DFT results

formula; measured; functional; result
SiO2(101) (P4_12_12) grown on Ta2O5(100); the interface of SiO2 with Ta2O5: conduction band offset = 3.1 eV (in size, film); r2SCAN+rVV10 with HSE06 band edges; "ΔE_v (SiO2 relative to Ta2O5) -0.495 eV; ΔE_c (SiO2 relative to Ta2O5) 2.37 eV"
NaBr(100) grown on cubic GaN(110); -; r2SCAN+rVV10 with HSE06 band edges; "ΔE_v (NaBr relative to GaN) -0.794 eV; ΔE_c (NaBr relative to GaN) 1.54 eV"
P-3m1 ZrSe2(0001) on P-3m1 SnSe2(0001); -; r2SCAN+rVV10 with HSE06 band edges; "ΔE_v (ZrSe2 relative to SnSe2) 0.410 eV; ΔE_c (ZrSe2 relative to SnSe2) -0.0133 eV"
rhombohedral Al2O3(0001) grown on YSF(0001); -; r2SCAN+rVV10 with HSE06 band edges; "ΔE_v (Al2O3 relative to YSF) -1.43 eV; ΔE_c (Al2O3 relative to YSF) 3.23 eV"
CaO2H2(0001) grown on GaS(0001); -; r2SCAN+rVV10 with HSE06 band edges; "ΔE_v (CaO2H2 relative to GaS) -0.0333 eV; ΔE_c (CaO2H2 relative to GaS) 3.83 eV"
rhombohedral Al2O3(0001) grown on InSe(0001) (P-6m2); -; r2SCAN+rVV10 with HSE06 band edges; "ΔE_v (Al2O3 relative to InSe) -1.12 eV; ΔE_c (Al2O3 relative to InSe) 5.97 eV"
SrSnO3(010) grown on MgO(100); -; r2SCAN+rVV10 with HSE06 band edges; "ΔE_v (SrSnO3 relative to MgO) -0.176 eV; ΔE_c (SrSnO3 relative to MgO) -3.30 eV"
CaO2(001) grown on cubic C(100); -; r2SCAN+rVV10 with HSE06 band edges; "ΔE_v (CaO2 relative to C) 0.793 eV; ΔE_c (CaO2 relative to C) 0.598 eV"
SrCl2(110) grown on LaVO4(001); -; r2SCAN+rVV10 with HSE06 band edges; "ΔE_v (SrCl2 relative to LaVO4) 0.453 eV; ΔE_c (SrCl2 relative to LaVO4) 1.98 eV"
SrF2(111) grown on CaAgAs(0001), coincidence cell 2; -; r2SCAN+rVV10 with HSE06 band edges; ΔE_v (SrF2 relative to CaAgAs) -7.38 eV
Ar(111) grown on CaTe(100); -; r2SCAN+rVV10 with HSE06 band edges; "ΔE_v (Ar relative to CaTe) -6.33 eV; ΔE_c (Ar relative to CaTe) 2.06 eV"
MoO3(100) grown on V2O5(001); -; r2SCAN+rVV10 with HSE06 band edges; "ΔE_v (MoO3 relative to V2O5) 0.299 eV; ΔE_c (MoO3 relative to V2O5) 0.669 eV"